Computed values

crystal  space group  functional  remark  enthalpy of mixing ΔH_mix from the P63/mmc end members TiAuAl and ZrAuAl [meV atom⁻¹]
Al2Au2TiZr  C2/m  PET-OMat-S (machine-learned potential)  doubtful: the cell and its end members may not have kept one structure  -4.262